PBEsol predicts that a neutral copper vacancy defect (VCu) in Al4CuNi (P-3m1) (vs. pure elements, 24 atoms/cell) has an E_form of 1.00 eV.
r²SCAN+D3(BJ) gives a neutral As interstitial in Ga2Al2BAs5 (R3m) (40-atom cell, from the pure elements) (remark: doubtful: it includes the strain energy of another functional's geometry) an E_form of 1.16 eV.
r²SCAN+D3(BJ) gives a neutral copper vacancy defect (VCu) in bandylite (H4CuBO4Cl) (vs. pure elements, 44 atoms/cell) an E_form of 3.77 eV.
PET-OMAD-S (machine-learned potential) predicts that a neutral silver vacancy defect (VAg) (site 4 of 5) in Ag7Au5 (Pmm2) (supercell of 36 atoms, under silver-rich conditions) has an E_form of 0.92 eV.
optB88-vdW gives a neutral Rh vacancy in HfZr2Rh2NiAl3 (Cm) (27-atom cell, from the pure elements) (remark: doubtful: it includes the strain energy of another functional's geometry) an E_form of 2.54 eV.
r²SCAN+SOC gives a neutral iridium vacancy defect (Va_Ir) in Ir3VY2 (R-3m) (vs. pure elements, 24 atoms/cell) (remark: doubtful: it includes the strain energy of another functional's geometry) an E_form of 3.33 eV.
PBEsol predicts that a neutral Ba vacancy in BaO8Cl2 (Fddd) (44-atom cell, from the pure elements) has an E_form of 11.25 eV.
PBEsol+D3(BJ) predicts that a neutral antimony vacancy defect (VSb) (site 2 of 5) in Ga7InAs3Sb5 (Pm) (vs. pure elements, 32 atoms/cell) (remark: doubtful: it includes the strain energy of another functional's geometry) has an E_form of 2.25 eV.
LDA predicts that the neutral tellurium self-interstitial (Te_i) in Sc3Sb2Te (P63/mmc) (vs. pure elements, 48 atoms/cell) (remark: doubtful: it includes the strain energy of another functional's geometry) has an E_form of 3.10 eV.
HSE06 predicts that a neutral hydrogen interstitial defect (H_i) in ordered Mg0.5Zn0.5Ga3 (P4/mmm) (vs. pure elements, 32 atoms/cell) (remark: doubtful: it includes the strain energy of another functional's geometry) has an E_form of 0.79 eV.
PBEsol gives a neutral titanium vacancy defect (VTi) (next to 4 Al, 6 Cu and 4 Ti) in Al2Cu3CoTi2 (Pm) (vs. pure elements, 32 atoms/cell) an E_form of 1.95 eV.
r²SCAN+rVV10+SOC predicts that neutral antisite palladium on the titanium sublattice (PdTi) (site 1 of 2) in PdTi2Si2 (C2/m) (vs. pure elements, 30 atoms/cell) (remark: doubtful: it includes the strain energy of another functional's geometry) has an E_form of 0.93 eV.
optPBE-vdW gives neutral antisite palladium on the copper sublattice (PdCu) (next to 6 Cu and 8 Pd) in Cu5Pd6Ge (Immm) (vs. pure elements, 24 atoms/cell) (remark: doubtful: it includes the strain energy of another functional's geometry) an E_form of 0.53 eV.
r2SCAN gives a neutral gold vacancy defect (VAu) in Zn2Au2Ba3P4 (P-3m1) (vs. pure elements, 33 atoms/cell) an E_form of 0.83 eV.
MACE-MPA-0 (machine-learned potential) gives a neutral copper interstitial defect (Cu_i) in 4H-germanium carbide (supercell of 32 atoms, under germanium-rich conditions) an E_form of 3.90 eV.
r2SCAN gives a neutral copper vacancy defect (VCu) (next to 8 Cu and 4 Rh) in Cu6PdRh (P4/mmm) (vs. pure elements, 32 atoms/cell) an E_form of 1.52 eV.
HSE06 gives a neutral boron vacancy defect (VB) (site 2 of 5) in AlGa2B5N8 (Pm) (vs. pure elements, 32 atoms/cell) (remark: doubtful: it includes the strain energy of another functional's geometry) an E_form of 6.87 eV.
MACE-MPA-0 (machine-learned potential) predicts that a neutral oxygen interstitial defect (O_i) in AuPd3La2As4 (P-4m2) (vs. pure elements, 30 atoms/cell) has an E_form of -1.89 eV.
HSE06 predicts that a neutral tin vacancy defect (VSn) in Sn2Zn2SrBa (P-3m1) (vs. pure elements, 24 atoms/cell) (remark: doubtful: it includes the strain energy of another functional's geometry) has an E_form of 2.47 eV.
rVV10 predicts that a neutral Pt vacancy (next to 6 Se) in Hf2Pt2S3Se5 (P3m1) (48-atom cell, from the pure elements) has an E_form of 3.05 eV.
r2SCAN gives a neutral C interstitial in Au3In4Sn2 (I-4m2) (45-atom cell, from the pure elements) (remark: doubtful) an E_form of 3.75 eV.
GAM gives a neutral platinum vacancy defect (VPt) (12-fold site) in Pt3YP (Pm) (vs. pure elements, 30 atoms/cell) (remark: doubtful: it includes the strain energy of another functional's geometry) an E_form of 1.68 eV.
LDA predicts that a neutral boron vacancy defect (VB) (next to 3 N) in B5N3P2 (Imm2) (vs. pure elements, 70 atoms/cell) (remark: doubtful: it includes the strain energy of another functional's geometry) has an E_form of 2.79 eV.
MS-PBEl predicts that a neutral silicon vacancy defect (VSi) (next to 4 Si) in ordered Ge0.375Si0.625 (I-42m) (supercell of 64 atoms, under germanium-rich conditions) (remark: doubtful: it includes the strain energy of another functional's geometry) has an E_form of 4.21 eV.